First-principles data

At the DFT (r2SCAN) level, YRhAl4Ge2 (R-3m) shows a near-Fermi-level density of states (DOS, window half-width ≈ 0.4 eV) of 0.243 states/eV per atom.
According to DFT (PBEsol), ScRh6P4 (P-6) has a near-Fermi-level density of states (DOS, window half-width ≈ 0.4 eV) of 0.471 states/eV per atom.
According to DFT (r2SCAN), orthorhombic Cu1 O3 Sr2 (Immm, no. 71) has a near-Fermi-level density of states (DOS, window half-width ≈ 0.4 eV) of 0.126 states/eV per atom.
According to DFT (PBEsol), tetragonal Ag4 Ba1 Mg2 (I4/mmm, no. 139) has a near-Fermi-level density of states (DOS, window half-width ≈ 0.4 eV) of 0.382 states/eV per atom.
At the HSE12s level, CaPt2Ga2 (P4/nmm) shows a near-Fermi-level density of states (DOS, window half-width ≈ 0.4 eV) of 0.360 states/eV per atom.
At the DFT (PBEsol) level, Sb substituting for Y in YSi2 (P6/mmm) (1 in 8) shows a near-Fermi-level density of states (DOS, window half-width ≈ 0.4 eV) of 0.522 states/eV per atom.
At the hybrid DFT (HSE06) level, In substituting for Sn (11-fold site) in LaRhSn5 (P4/mmm) (1 in 20) (remark: doubtful: the cells may differ in a second way, such as a distortion that only some of them made, so their differences needn't come from the stated change) shows a near-Fermi-level density of states (DOS, window half-width ≈ 0.4 eV) of 0.359 states/eV per atom.
At the DFT-LDA level, Mg13Mn (C2/m) (remark: not the ground state) shows a near-Fermi-level density of states (DOS, window half-width ≈ 0.4 eV) of 0.501 states/eV per atom, an electron spin polarization in an energy window around E_F of -24.05 % and a maximum atom-resolved spin moment of 3.298 μB.
According to HISS, a neutral missing germanium atom in hexagonal Au1 Ba1 Ge1 (P63/mmc, no. 194) (supercell of 24 atoms) has a near-Fermi-level density of states (DOS, window half-width ≈ 0.4 eV) of 0.519 states/eV per atom.
At the DFT (r2SCAN) level, a 2D form of Co1 Mn1 Ni1 Se3 (remark: doubtful) shows a near-Fermi-level density of states (DOS, window half-width ≈ 0.4 eV) of 0.578 states/eV per atom, an electron spin polarization in an energy window around E_F of 32.40 % and a maximum atom-resolved spin moment of 3.840 μB.
According to r2SCAN+SOC, a neutral B interstitial in HfTi4NbN6 (Pm) (24-atom cell) has a near-Fermi-level density of states (DOS, window half-width ≈ 0.4 eV) of 0.387 states/eV per atom.
According to DFT (PBEsol), F substituting for N in rock-salt InN (Fm-3m) (1 in 16) has a near-Fermi-level density of states (DOS, window half-width ≈ 0.4 eV) of 0.091 states/eV per atom.
At the DFT (r2SCAN) level, a neutral missing silver atom (site 4 of 7) in orthorhombic Ag14 Ga1 Sn1 (Amm2, no. 38) (supercell of 32 atoms) shows a near-Fermi-level density of states (DOS, window half-width ≈ 0.4 eV) of 0.281 states/eV per atom.
At the DFT (PBEsol) level, Te substituting for Cl in Rb2NbCl6 (Fm-3m) (1 in 24) shows a near-Fermi-level density of states (DOS, window half-width ≈ 0.4 eV) of 0.676 states/eV per atom.
At the AM05 level, cubic V1 Zn7 (Fm-3m, no. 225) shows a near-Fermi-level density of states (DOS, window half-width ≈ 0.4 eV) of 0.441 states/eV per atom.
According to r2SCAN+SOC, Hf substituting for Zr (next to 12 Cr and 4 Zr) in Zr3Cr8Al (P3m1) (1 in 9) has a near-Fermi-level density of states (DOS, window half-width ≈ 0.4 eV) of 0.937 states/eV per atom.
At the DFT (PBEsol) level, TaNb7N5 (Amm2) shows a near-Fermi-level density of states (DOS, window half-width ≈ 0.4 eV) of 0.524 states/eV per atom.
According to DFT-LDA, Mg substituting for Sc (11-fold site) in Sc4Ir2Au (R-3m) (1 in 16) has a near-Fermi-level density of states (DOS, window half-width ≈ 0.4 eV) of 0.586 states/eV per atom.
According to DFT-LDA, cubic Ca1 Fe4 Sb12 (Im-3, no. 204) has a near-Fermi-level density of states (DOS, window half-width ≈ 0.4 eV) of 0.775 states/eV per atom, an electron spin polarization in an energy window around E_F of -35.34 % and a maximum atom-resolved spin moment of 0.494 μB.
According to SG4, LiScZrCoCu2Al3 (Pm) has a near-Fermi-level density of states (DOS, window half-width ≈ 0.4 eV) of 0.719 states/eV per atom.
At the DFT (r2SCAN) level, neutral antisite germanium on the phosphorus sublattice in tetragonal Au1 Ge1 P2 (I-42d, no. 122) (supercell of 32 atoms) shows a near-Fermi-level density of states (DOS, window half-width ≈ 0.4 eV) of 0.380 states/eV per atom.
According to v2-sregTM, hexagonal Ag3 In1 (P63/mmc, no. 194) (remark: doubtful) has a near-Fermi-level density of states (DOS, window half-width ≈ 0.4 eV) of 0.320 states/eV per atom.
According to mBEEF, S substituting for C (site 6 of 6) in Ge3Si5C6 (P1) (1 in 12) has a near-Fermi-level density of states (DOS, window half-width ≈ 0.4 eV) of 0.131 states/eV per atom.
According to r2SCAN+rVV10, a neutral Li-on-Fe antisite (site 2 of 2) in Li4Fe3CoO8 (C2/m) (32-atom cell) has a near-Fermi-level density of states (DOS, window half-width ≈ 0.4 eV) of 0.261 states/eV per atom, an electron spin polarization in an energy window around E_F of 80.09 %, a total spin moment per cell of 23 μB and a maximum atom-resolved spin moment of 3.780 μB.
According to r2SCAN+SOC, nitrogen at the carbon position in cubic C1 Hf2 Ru6 (Fm-3m, no. 225) (substitution level 1/4) has a near-Fermi-level density of states (DOS, window half-width ≈ 0.4 eV) of 0.894 states/eV per atom.
At the DFT (r2SCAN) level, phosphorus at the selenium position in cubic In3 Se4 (P-43m, no. 215) (substitution level 1/16) shows a near-Fermi-level density of states (DOS, window half-width ≈ 0.4 eV) of 0.281 states/eV per atom.
According to MS1, platinum at the silver position in tetragonal Ag1 Pd4 Zn5 (P4/mmm, no. 123) (substitution level 1/4) has a near-Fermi-level density of states (DOS, window half-width ≈ 0.4 eV) of 0.246 states/eV per atom.
At the DFT-LDA level, orthorhombic Mo1 Ru6 V1 (Amm2, no. 38) shows a near-Fermi-level density of states (DOS, window half-width ≈ 0.4 eV) of 1.116 states/eV per atom.
According to hybrid DFT (HSE06), a neutral O interstitial in Sr2MgAu4Ge3 (P-4m2) (30-atom cell) has a near-Fermi-level density of states (DOS, window half-width ≈ 0.4 eV) of 0.315 states/eV per atom.
At the r2SCAN+D3(BJ) level, a neutral missing palladium atom (12-fold site) in hexagonal Cu2 Ge1 Pd6 (P-62m, no. 189) (supercell of 27 atoms) shows a near-Fermi-level density of states (DOS, window half-width ≈ 0.4 eV) of 0.559 states/eV per atom.
According to WC, L21 MnCo2Al has a near-Fermi-level density of states (DOS, window half-width ≈ 0.4 eV) of 0.693 states/eV per atom, an electron spin polarization in an energy window around E_F of 70.74 % and a maximum atom-resolved spin moment of 2.542 μB.
According to DFT-LDA, monoclinic Ca1 N8 Sr3 Zr4 (C2/m, no. 12) has a near-Fermi-level density of states (DOS, window half-width ≈ 0.4 eV) of 0.211 states/eV per atom.